Simulation summary

Crystal & Symmetry & Theory & Remark & Result \\
\hline
CsCuAmSe$_{3}$ & #63 & r2SCAN+rVV10 & - & energy of formation -1.28 eV/atom \\
BaB2S4 & P21/c & r²SCAN & - & distance to the next valence band 0.00 eV \\
K3Cr2Cl7 & I4/mmm & r2SCAN+U+rVV10 & - & electrons per atom (filled shells, K 3p) 6.0; band centre from the Fermi level (filled shells, K 3p) -14.31 eV; electrons per atom (filled shells, Cr 3d) 4.6; band centre from the Fermi level (filled shells, Cr 3d) -2.62 eV; electrons per atom (filled shells, Cl 3p) 5.6; band centre from the Fermi level (filled shells, Cl 3p) -4.35 eV \\
Zr$_{3}$Rh$_{4}$In & #51 & r²SCAN & - & wavelength (dip in reflectance) 600 nm; reflectance (dip in reflectance) 40 % \\
Y$_{2}$NiIr$_{3}$Si$_{4}$ & #115 & r²SCAN & - & states at Fermi level with spin-orbit coupling 0.49 per eV per atom; cohesive energy with spin-orbit coupling 6.08 eV/atom \\
Li$_{2}$PaUO$_{6}$ & #148 & r²SCAN & - & electron mass (in the ab plane) 7.2 m_e; electron mass (along c) 5.2 m_e \\
RbKHgZnAs2 & P3m1 & r2SCAN+rVV10 & - & reflectance (450 nm) 34 %; reflectance (550 nm) 32 %; reflectance (633 nm) 27 %; reflectance (650 nm) 27 % \\
LaCoZnGa$_{2}$ & #123 & r²SCAN & - & net moment 0.00 μB/atom \\
Rb$_{2}$As$_{2}$P & #69 & r2SCAN+rVV10 & - & distance to the next valence band 0.60 eV \\
Ir$_{2}$TaSi & #63 & r²SCAN & - & colour CIELAB (L*) 78; colour CIELAB (a*) 1; colour CIELAB (b*) 2; colour CIELAB (C*) 2 \\
Na$_{3}$Sc$_{2}$PuTe$_{6}$ & #12 & r2SCAN+rVV10 & - & net moment 0.00 μB/atom \\
YPt9Al2 & P4/mmm & r²SCAN & - & states at Fermi level with spin-orbit coupling 0.61 per eV per atom; cohesive energy with spin-orbit coupling 5.58 eV/atom \\
C$_{3}$H$_{12}$N$_{12}$O$_{3}$ & #2 & HSE & - & calculated least direct gap 4.58 eV; calculated band gap with spin-orbit coupling 4.49 eV \\
CaAgP & #11 & r²SCAN & - & bulk over shear modulus 1.63; longitudinal sound speed 5.17 km/s; transverse sound speed 3.00 km/s; mean sound speed 3.33 km/s; Debye temperature 366 K; minimum lattice thermal conductivity 0.85 W/(m K) \\
C$_{6}$H$_{13}$N$_{3}$O$_{2}$S & #2 & r2SCAN+rVV10 & - & mean Bader charge (C) 0.56 e; mean Bader charge (H) 0.15 e; mean Bader charge (O) -1.31 e; mean Bader charge (N) -1.32 e; mean Bader charge (S) 1.30 e \\
Mg$_{2}$RhAu & #225 & r²SCAN & elastically unstable & elastic constant (C11) 63.6 GPa; elastic constant (C12) 138 GPa; elastic constant (C44) 74.7 GPa \\
La2Au3Zn5 & Ibam & r²SCAN & - & interband ε2 (3 eV) 7.7; interband ε2 (5 eV) 7.3 \\
NaGaGeO$_{4}$ & #82 & r2SCAN shifted to the HSE06 gap & - & refractive index at long wavelengths 1.63; electronic permittivity 2.66; refractive index at 589 nm 1.65; birefringence at long wavelengths 0.016; birefringence at 589 nm 0.016; Abbe number 45 \\
GaAlSbAs & #160 & HSE & - & calculated band gap 0.22 eV \\
Hf$_{6}$Si$_{2}$P & #189 & r²SCAN & - & field gradient Vzz (Si) 1.90 ×10²¹ V/m²; field gradient's asymmetry (Si) 0.00; field gradient Vzz (P) -2.72 ×10²¹ V/m²; field gradient's asymmetry (P) 0.00 \\
Pd3PtIn2 & Cmmm & r²SCAN & - & mean Bader charge (Pd) -0.32 e; mean Bader charge (Pt) -0.63 e; mean Bader charge (In) 0.80 e \\
Ba2MnS3F2 & Pnma & r²SCAN & - & nearest neighbours (Mn–S) 2.15 Å; nearest neighbours (Ba–F) 2.65 Å \\
Ca$_{3}$Pd$_{4}$Bi$_{2}$ & #12 & r²SCAN & - & volume 23.6 Å³/atom \\
RbNiNpS$_{4}$ & #11 & r²SCAN & - & electrons per atom (filled shells, Rb 4p) 6.0; band centre from the valence band top (filled shells, Rb 4p) -10.57 eV; electrons per atom (filled shells, Ni 3d) 8.5; band centre from the valence band top (filled shells, Ni 3d) -2.45 eV; electrons per atom (filled shells, Np 6d) 2.4; electrons per atom (filled shells, Np 5f) 3.9 \\